Calculated properties

[r2SCAN+rVV10 with HSE06 band edges] ScSiTe3 (P-31m), vacant tellurium site, growth conditions most conducive to defect formation: ΔEf(q = +2) with the Fermi energy at the VBM = 1.33 eV, ΔEf(q = +1) with the Fermi energy at the VBM = 1.86 eV, ΔEf(q = 0) with the Fermi energy at the VBM = 2.18 eV